DFT results

HSE06 hybrid DFT run on NdOBr (P4/nmm) (remark: 4f levels left out) finished: calculated smallest direct gap = 5.68 eV
HSE06 hybrid DFT run on BiCH3Cl2 (Cm) finished: calculated smallest direct gap = 3.76 eV